Computed values

formula, space group, system, method, remark, result
"loss of one H atom from adsorbed CH2C(N)NH2 to the Ni/Si-terminated NiSi(111) surface, leaving CH2C(N)NH* and H*", -, -, harmonic transition-state theory on rev-vdW-DF2, this method missed its lab check on barriers; the surface itself rearranges, "log10 of the forward rate constant in s⁻¹ (200 °C) 2.4; log10 of the forward rate constant in s⁻¹ (300 °C) 4.2; log10 of the forward rate constant in s⁻¹ (400 °C) 5.4; log10 of the backward rate constant in s⁻¹ (300 °C, per site at unit coverages) 0.7"
the gas-phase dissociative electron attachment e⁻ + PCl2(NEtMe) → PCl(NEtMe) + Cl⁻, -, -, B2GP-PLYP-D3(BJ)//ωB97X-D3(BJ), not checked against measurements, thermochemical threshold energy at 0 K -0.08 eV
dissociative electron attachment to gas-phase MnH yielding H⁻ and Mn, -, -, r2SCAN-D4//ωB97X-D3(BJ), not checked against measurements; a ground state's spin is unsure, thermochemical threshold energy at 0 K 1.35 eV
bcc Ta(110) / MnP-type NiSi(010) junction, -, "listed from the bottom up, matched at 11:3 surface cells, strained by up to 0.8%, each crystal's close-packed rows turned from the last one's by 7°", r2SCAN, this method missed its lab check; an idealized interface; a lower structure may exist, work of adhesion (between the lower Ta and the upper NiSi) 4.14 J/m²
Ga atom dissolved interstitially in amorphous Al2O3, -, Fermi level at mid-gap, r2SCAN, not checked against measurements; a learned potential made the glass, most stable charge state 1 e
"Si0.5Ge0.5(100)-(2×1), with one H on each dimer atom", -, "etch step (*Ge)2(*SiH)GeH + NF2(g) → (*Ge)2(*SiH)Ge• + NHF2(g) (NF2• taking H), 1.22 nm² cell", HSE06-D3(BJ)//r2SCAN+rVV10, "its k-points omit Γ, so the gap may be too wide; one random arrangement of the alloy", "calculated gap of the thin slab with its surface states (before the step) 2.07 eV; highest occupied level of the slab (before the step, relative to vacuum) -5.27 eV; lowest unoccupied level of the slab (before the step, relative to vacuum) -3.20 eV; calculated gap of the thin slab with its surface states (at the transition state) 1.24 eV; calculated gap of the thin slab with its surface states (after the step, with any gaseous product gone) 1.23 eV; highest occupied level of the slab (after the step, with any gaseous product gone, relative to vacuum) -5.14 eV"
ZnInGaO4, R3m, "Na on the Ga site (NaGa), ordered model, charge -2", HSE06, its small supercell probably lowers the symmetry, on-site force constant of Na (softest direction) 7.4 eV/Å²; on-site force constant of Na (intermediate direction) 8.0 eV/Å²; on-site force constant of Na (stiffest direction) 8.1 eV/Å²
ZnSe, -, interstitial Ta atom (Ta_i), r2SCAN, -, "distance from the Ta atom to its nearest neighbour, Se (charge +3) 2.70 Å; distance from the Ta atom to its nearest neighbour, Zn (charge +2) 2.71 Å; distance from the Ta atom to its nearest neighbour, Zn (charge +1) 2.51 Å"
"SiHBr(a) → SiH(a) + Br(a) on the Si-terminated (111) face of TiSi2, Strukturbericht C54", -, -, harmonic transition-state theory on RPBE//rev-vdW-DF2, -, "log10 of the forward rate constant in s⁻¹ (200 °C) 7.2; log10 of the forward rate constant in s⁻¹ (300 °C) 8.2; log10 of the forward rate constant in s⁻¹ (400 °C) 8.9; log10 of the backward rate constant in s⁻¹ (300 °C, per site at unit coverages) 10.0"
Si dangling bond (backed by three O) with added F near the interface of SiO2 on Si(001) (model 4), -, 3.8 Å into the amorphous SiO2 from interface 1, r2SCAN, "one site in one model; the site was built around H, so may be tight; a lower structure may be missing; not checked against measurements", binding energy (positive if bound) relative to a free F atom (charge 0 before and after) 7.06 eV; binding energy (positive if bound) relative to a free F atom (Fermi level at the VBM of Si) 6.21 eV; binding energy (positive if bound) relative to a free F atom (Fermi level at mid-gap of Si) 6.59 eV; binding energy (positive if bound) relative to a free F atom (Fermi level at the CBM of Si) 6.97 eV
(110) face of copper with one aluminum atom incorporated substitutionally in its first atomic layer, -, -, rev-vdW-DF2, -, height of Al above the clean surface's top atoms 0.10 Å; displacement of Al from the lattice site 0.10 Å; distance from Al to the nearest Cu 2.53 Å; Bader charge of Al 1.08 e; largest displacement of a host atom 0.03 Å
the gas-phase ion-pair formation e⁻ + GaMeCl2 → GaMeCl⁺ + Cl⁻ + e⁻, -, -, PBE0-D3(BJ)//ωB97X-D3(BJ), not checked against measurements, thermochemical threshold energy at 0 K 7.80 eV
otherwise H-passivated Si(001)-2×1 surface, -, "reaction Ge2H6(g) → Ge2H5* + H* (dissociative adsorption) at the two atoms of one dimer (bare Si and bare Si), 2.36 nm² cell", r2SCAN+rVV10, not checked against measurements, adsorption energy before reaction (negative if bound) -0.49 eV; reaction energy (from the separated reactants to the product) -2.67 eV
"InMe3 adsorbed on dried amorphous SiO2, with strained, exposed Si and 1.4 free OH per nm²", -, "coverage 0.69 per nm², reacted: split into InC2H6 (on O) and CH3 (on Si), 1 In-C bond opened", rev-vdW-DF2//r2SCAN+rVV10, "the same calculation in r2SCAN+rVV10 missed its lab check; one small patch, and a learned potential made the glass; the surface is metastable, as it has a lower form; other products may be lower", reactive adsorption energy from the gas (negative if exothermic) -2.84 eV
CuAu-ordered GaAlAs2, P-4m2, "F on As's site, an ordered alloy", HSE06, -, transition level above valence band (+2/0) 0.72 eV; transition level below conduction band (+2/0) 1.12 eV; transition level above valence band (0/-2) 1.52 eV; transition level below conduction band (0/-2) 0.32 eV
single gas-phase pair of neutral Rb and Zr atoms, -, "lowest electronic state found, head-on collision, by centre-of-mass energy", scalar-relativistic MP2, not checked against measurements, distance of closest approach (at 1 eV) 2.400 Å; distance of closest approach (at 3 eV) 2.114 Å; distance of closest approach (at 10 eV) 1.796 Å; distance of closest approach (at 30 eV) 1.501 Å; distance of closest approach (at 100 eV) 1.180 Å; distance of closest approach (at 300 eV) 0.904 Å